Calculated properties

HfPtS<sub>6</sub>Zr, nanosheet by r2SCAN meta-GGA => highest zone-centre vibration of the computed cell 335.8 cm⁻¹
diniobium pentoxide in C2/m by DFT (PBE) => highest zone-centre vibration of the computed cell 933.0 cm⁻¹